Crystal, Space group, Case, Theory, Remark, Result, lab value
monoclinic Ti3Rh2Pt2, C2/m, "Al replacing Pt, 1 of 8 replaced", DFT-PBEsol, -, average DOS within approximately ±0.4 eV of the Fermi level 0.881 states/eV per atom, -
tetragonal FePtCu2, I-4m2, "neutral Fe monovacancy, supercell of 32 atoms", DFT (r2SCAN), -, average DOS within approximately ±0.4 eV of the Fermi level 0.502 states/eV per atom; spin polarisation in the vicinity of the Fermi level -50.07 %; M_tot per cell 26.06 μB; maximum site-projected spin moment 3.373 μB, -
cubic NiAlGe, F-43m, "Zn replacing Ni, 1 of 8 replaced", DFT-PBEsol, -, average DOS within approximately ±0.4 eV of the Fermi level 0.287 states/eV per atom, -
tetragonal VMo5Ge2, P-4m2, -, DFT (r2SCAN), -, average DOS within approximately ±0.4 eV of the Fermi level 0.494 states/eV per atom, -
τ-manganese aluminum, -, "Zn replacing Mn, 1 of 16 replaced", DFT-PBEsol, -, average DOS within approximately ±0.4 eV of the Fermi level 0.592 states/eV per atom; spin polarisation in the vicinity of the Fermi level -37.54 %; M_tot per cell 32.95 μB; maximum site-projected spin moment 2.349 μB, -
δ-AuSn, P63/mmc, "Y substituting for Au, 1 in 16", BEEF-vdW, -, average DOS within approximately ±0.4 eV of the Fermi level 0.398 states/eV per atom, -
monoclinic Cu8Pt3, C2/m, -, optPBE-vdW, -, average DOS within approximately ±0.4 eV of the Fermi level 0.356 states/eV per atom, -
MgLaSn, P4/nmm, "neutral C interstitial, 24-atom cell", HSE12s, -, average DOS within approximately ±0.4 eV of the Fermi level 0.508 states/eV per atom, -
orthorhombic PdAu4Al, Amm2, -, DFT (LDA), -, average DOS within approximately ±0.4 eV of the Fermi level 0.333 states/eV per atom, -
orthorhombic dicobalt germanide, Pnma, -, DFT-PBEsol, -, average DOS within approximately ±0.4 eV of the Fermi level 1.117 states/eV per atom; spin polarisation in the vicinity of the Fermi level -14.63 %; maximum site-projected spin moment 0.508 μB, -
1T-tantalum(IV) sulfide, P-3m1, "Sn replacing Ta, 1 of 18 replaced", HSE06+D3(BJ), "doubtful: the cells may differ in a second way, such as a distortion that only some of them made, so their differences needn't come from the stated change", average DOS within approximately ±0.4 eV of the Fermi level 0.316 states/eV per atom, -
orthorhombic Cu6BiSbSe8, Amm2, -, optB88-vdW, -, average DOS within approximately ±0.4 eV of the Fermi level 0.568 states/eV per atom, -
orthorhombic Zr2MoSi6, C222, "neutral Si monovacancy (next to 3 Mo, 5 Si and 2 Zr), supercell of 36 atoms", hybrid DFT (HSE06), -, average DOS within approximately ±0.4 eV of the Fermi level 0.270 states/eV per atom, -
trigonal Sr3Mg2Au4Ga2, P-3m1, "neutral Au monovacancy (4-fold site), supercell of 33 atoms", mBEEF, -, average DOS within approximately ±0.4 eV of the Fermi level 0.514 states/eV per atom, -
MnRh2Si, Fm-3m, -, DFT (r2SCAN), -, average DOS within approximately ±0.4 eV of the Fermi level 0.304 states/eV per atom; spin polarisation in the vicinity of the Fermi level 46.73 %; maximum site-projected spin moment 3.841 μB, -
tetragonal TaPd6Te, P4/mmm, "Pt replacing Pd (next to 8 Pd and 4 Ta), 1 of 24 replaced", DFT-PBEsol, -, average DOS within approximately ±0.4 eV of the Fermi level 0.537 states/eV per atom, -
RhCuAl2, Fm-3m, -, DFT (LDA), -, average DOS within approximately ±0.4 eV of the Fermi level 0.364 states/eV per atom, -
monoclinic ZrTi2NiSi4, Pm, "W replacing Zr, 1 of 4 replaced", TM, "doubtful: the average over energy may be far from the value at the Fermi level itself, and can even change the other way", average DOS within approximately ±0.4 eV of the Fermi level 0.541 states/eV per atom, -
cubic Mo3Co, Pm-3n, "Fe replacing Co, 1 of 8 replaced", DFT (LDA), -, average DOS within approximately ±0.4 eV of the Fermi level 1.194 states/eV per atom; spin polarisation in the vicinity of the Fermi level -7.32 %; M_tot per cell 8.145 μB; maximum site-projected spin moment 1.571 μB, -
orthorhombic Fe2NiSn3, Cmmm, -, DFT (r2SCAN), -, average DOS within approximately ±0.4 eV of the Fermi level 0.637 states/eV per atom; spin polarisation in the vicinity of the Fermi level -23.32 %; maximum site-projected spin moment 2.575 μB, -
Mg3PdGa2Al3, P31m, "neutral Ga vacancy, 27-atom cell", DFT-PBEsol, -, average DOS within approximately ±0.4 eV of the Fermi level 0.371 states/eV per atom, -
monoclinic Al2In4N4SbP, Cm, -, vdW-DF-cx, -, average DOS within approximately ±0.4 eV of the Fermi level 0.066 states/eV per atom, -
orthorhombic RuAgO3, Pmmm, -, HISS, -, average DOS within approximately ±0.4 eV of the Fermi level 0.163 states/eV per atom, -
RuCo2CuAl4, R-3m, "neutral Al vacancy (next to 4 Co, 3 Cu and 1 Ru), 32-atom cell", hybrid DFT (HSE06), -, average DOS within approximately ±0.4 eV of the Fermi level 0.391 states/eV per atom, -
rhombohedral Zr2Mo2C3, R3m, "neutral Mo monovacancy (3-fold site), supercell of 28 atoms", DFT-PBEsol, -, average DOS within approximately ±0.4 eV of the Fermi level 0.492 states/eV per atom, -
Ta2W3S5Se5, Cm, "neutral W interstitial, 30-atom cell", rVV10, -, average DOS within approximately ±0.4 eV of the Fermi level 0.268 states/eV per atom, -
rhombohedral TiNbC, R3m, -, AM05, -, average DOS within approximately ±0.4 eV of the Fermi level 0.749 states/eV per atom, -
rhombohedral Ca3CoRhO6, R-3c, -, DFT (LDA), -, average DOS within approximately ±0.4 eV of the Fermi level 0.486 states/eV per atom; spin polarisation in the vicinity of the Fermi level -47.63 %; maximum site-projected spin moment 2.648 μB, "ordered moment 3.7 μB (for Co, along c, ordered trigonal prismatic Co site, neutron diffraction)"
monoclinic Ag2Zn3Al2, C2/m, -, DFT (r2SCAN), -, average DOS within approximately ±0.4 eV of the Fermi level 0.306 states/eV per atom, -
tetragonal In9SnBi2, P4/mmm, "neutral antisite Sn on the Bi sublattice, supercell of 24 atoms", hybrid DFT (HSE06), "doubtful: the cells may differ in a second way, such as a distortion that only some of them made, so their differences needn't come from the stated change", average DOS within approximately ±0.4 eV of the Fermi level 0.427 states/eV per atom, -
monoclinic V6Pd3NiAg2, C2/m, -, optPBE-vdW, -, average DOS within approximately ±0.4 eV of the Fermi level 1.112 states/eV per atom, -
CaNi2Zn3, P6/mmm, "Sn substituting for Zn (site 1 of 2), 5.56% Sn", hybrid DFT (HSE06), -, average DOS within approximately ±0.4 eV of the Fermi level 0.360 states/eV per atom, -